HfTi2B4 in Immm / r2SCAN meta-GGA / formation energy from the elements: -1.0 eV/atom
Mo3Ta2 in I4/mmm, spin-unpolarized / r2SCAN+rVV10 / formation energy from the elements: -0.2 eV/atom
BaBi2F4O2 in I4/mmm / r2SCAN meta-GGA / formation energy from the elements: -2.6 eV/atom
AuCsO in I4/mmm / r2SCAN meta-GGA / formation energy from the elements: -0.9 eV/atom
AlNi2Si in P4/mmm / r2SCAN meta-GGA / formation energy from the elements: -0.5 eV/atom
Na4Fe2O5 in C2/m / r2SCAN meta-GGA / formation energy from the elements: -1.6 eV/atom
BaSrO2 in Fd-3m / r2SCAN meta-GGA / formation energy from the elements: -2.9 eV/atom
SrLaFeSnO6 in Pc / r2SCAN+U / formation energy from the elements: -2.7 eV/atom
FeGa2Pt5 in Cmmm / r2SCAN meta-GGA / formation energy from the elements: -0.5 eV/atom
NaLiCrO4 in I212121 / r2SCAN meta-GGA / formation energy from the elements: -2.1 eV/atom
Ru3Ga2Ge3 in P-4n2 / r2SCAN meta-GGA / formation energy from the elements: -0.4 eV/atom
Ir3S5Tl in C2/m / r2SCAN+rVV10 / formation energy from the elements: -0.4 eV/atom
Cl2F4K2Mn in I4/mmm / r2SCAN meta-GGA / formation energy from the elements: -2.6 eV/atom
La2O4SeSi in P2/c / DFT (PBE) / formation energy from the elements: -3.0 eV/atom
V3Re3BeSi2 in P-62m / r2SCAN meta-GGA / formation energy from the elements: -0.5 eV/atom
Be2F7Sc in R-3 / r2SCAN meta-GGA / formation energy from the elements: -3.8 eV/atom